| Compound | Space group | System | Method | Result |
|---|---|---|---|---|
| orthorhombic Sc4TlS2 | Cmcm | - | r2SCAN+rVV10 | density 5.22 g/cm^3; decomposition energy (negative if stable) -1 meV atom⁻¹; E_coh per atom 5.04 eV atom⁻¹; DOS(EF) 0.64 per eV per atom |
| η-carbide-type Zr4Pd2O | - | (1 0 0)-oriented surface | DFT-PBEsol | surface energy 1.92 J/m2 |